Simulation summary

- MnCoRuSn (space group Pmmm): PBEsol+SOC D(E) averaged from about 0.2 eV below to about 0.2 eV above E$_F$ 0.589 states/eV per atom, maximum local spin moment 3.260 Bohr magnetons, largest single-atom μ$_{orb}$ (magnitude) 0.033 Bohr magnetons
- PtAu3 (space group C2/m), +2.4% biaxial strain in the (001) plane: LDA (remark: doubtful: the average over energy may be far from the value at the Fermi level itself, and can even change the other way) D(E) averaged from about 0.2 eV below to about 0.2 eV above E$_F$ 0.381 states/eV per atom